Calculated properties

Within r²SCAN, FePt₂Cu (I4/mmm, No. 139) is found to have a net magnetic moment of 1.01 μB per atom.
Within r²SCAN, Y₂CrMnC₄ (Pmm2, No. 25) is found to have a net magnetic moment of 0.00 μB per atom.
SiF₄ (I-43m, No. 217) was studied in r²SCAN, where its net magnetic moment equals 0.00 μB per atom.
Within r²SCAN+rVV10, ordered AlTe₀.₅S₂.₅ (P-1, No. 2) is found to have a net magnetic moment of 0.00 μB per atom.
CrNb₅O₆ (P4/mmm, No. 123) was studied in GGA-PBEsol, where its net magnetic moment equals 0.00 μB per atom.
BaZrO2 (Pma2) was studied in r²SCAN, where its net magnetic moment equals 0.00 μB per atom.
Within r²SCAN, ordered Ga₀.₅Al₁.₅O₃ (R-3, No. 148) is found to have a net magnetic moment of 0.00 μB per atom.
YC (Pccn, No. 56) was studied in r²SCAN+rVV10, where its net magnetic moment equals 0.00 μB per atom.
Within r²SCAN, InSi₃N₅ (P2₁, No. 4) is found to have a net magnetic moment of 0.00 μB per atom.
In₂SnO₅ (P-1, No. 2) was studied in r²SCAN+rVV10, where its net magnetic moment equals 0.00 μB per atom.
Within r²SCAN, Ca₃WInAs₅ (P1, No. 1) is found to have a net magnetic moment of 0.00 μB per atom.
NiFe2Cl6 (C2/c) was studied in r²SCAN+U+rVV10, where its net magnetic moment equals 0.00 μB per atom.
Cd₃In₂S₆ (R3, No. 146) was studied in r²SCAN+rVV10, where its net magnetic moment equals 0.00 μB per atom.
Within r²SCAN, BaGa₃SbO₅ (Imma, No. 74) is found to have a net magnetic moment of 0.00 μB per atom.
Within r²SCAN, Zr₆RuO (P-1, No. 2) is found to have a net magnetic moment of 0.00 μB per atom.
Within r²SCAN+U, CuNi₂PtO₅ (C2/m, No. 12) (remark: the magnetic order is undecided) is found to have a net magnetic moment of 0.00 μB per atom.
Zr₃BN₅ (Pnma, No. 62) was studied in r²SCAN, where its net magnetic moment equals 0.00 μB per atom.
Within r²SCAN, Zn₂Au₂O₃ (I4₁/amd, No. 141) is found to have a net magnetic moment of 0.00 μB per atom.
Within r²SCAN+U, MnF2 (R-3m) (remark: the magnetic order is undecided) is found to have a net magnetic moment of 0.56 μB per atom.
Y₂Cu₃As₄ (P4/nmm, No. 129) was studied in r²SCAN+rVV10, where its net magnetic moment equals 0.00 μB per atom.
Within r²SCAN, Sc2WO5 (Pbca) is found to have a net magnetic moment of 0.00 μB per atom.
Within r²SCAN+rVV10, HgB3H2 (Fmmm) is found to have a net magnetic moment of 0.00 μB per atom.
Within r²SCAN, Zn4BeO5 (Cmc21) is found to have a net magnetic moment of 0.00 μB per atom.
Fr2SrCdAt6 (P21/c) was studied in r²SCAN+rVV10, where its net magnetic moment equals 0.00 μB per atom.